First-principles data

We ran r2SCAN with HSE06's shift on glassy Hf$_{0.68}$Y$_{0.17}$Mg$_{0.15}$O$_{1.77}$ (remark: a learned potential made the glass) and found that its theoretical Tauc gap is 5.513 eV and its refractive index at 633 nm is 2.034. When glassy Hf0.56Si0.3Al0.14Ox is calculated with r2SCAN with HSE06's shift (remark: a learned potential made the glass), the theoretical Tauc gap is 5.569 eV and the refractive index at 633 nm is 1.854. We ran r2SCAN with HSE06's shift on glassy Ti$_{0.39}$Al$_{0.37}$Hf$_{0.24}$O$_{1.81}$ (remark: a learned potential made the glass) and found that its theoretical Tauc gap is 4.189 eV and its refractive index at 633 nm is 2.069. We ran r2SCAN with HSE06's shift on glassy silicon boron oxynitride (Si$_{0.95}$B$_{0.05}$O$_{1.511}$N$_{0.309}$) (remark: a learned potential made the glass) and found that its theoretical Tauc gap is 5.702 eV and its refractive index at 633 nm is 1.547. We ran r2SCAN with HSE06's shift on glassy Zr$_{0.83}$Lu$_{0.17}$O$_{x}$ (remark: a learned potential made the glass) and found that its theoretical Tauc gap is 5.123 eV and its refractive index at 633 nm is 2.150. We ran r2SCAN with HSE06's shift on glassy Sn$_{0.63}$Al$_{0.37}$O$_{1.81}$ (remark: a learned potential made the glass) and found that its theoretical Tauc gap is 2.858 eV and its refractive index at 633 nm is 1.940. When glassy Hf$_{0.86}$Y$_{0.14}$O$_{x}$ is calculated with r2SCAN with HSE06's shift (remark: a learned potential made the glass), the theoretical Tauc gap is 5.369 eV and the refractive index at 633 nm is 2.100. When amorphous Si67B21Zr12 oxynitride with 9% N is calculated with r2SCAN with HSE06's shift (remark: a learned potential made the glass), the theoretical Tauc gap is 5.834 eV and the refractive index at 633 nm is 1.581.